Compound; Space group; Case; Theory; Remark; Substitution energy E_sub [eV]
4H-SnS2; P63mc, hexagonal; Mn_{Sn}, on 1 of 18 sublattice sites; PBEsol; doubtful: it includes the strain energy of another functional's geometry; -0.4
cinnabar CdTe; P3121, trigonal; P_{Cd}, on 1 of 12 sublattice sites; TM; doubtful: it includes the strain energy of another functional's geometry; 2.0
beta-ZnP2; -; Ni_{P} (site 3 of 4), on 1 of 16 sublattice sites; LAK; doubtful: it includes the strain energy of another functional's geometry; 2.4
B20 PdAl; -; W_{Pd}, on 1 of 16 sublattice sites; r2SCAN+SOC; -; 3.5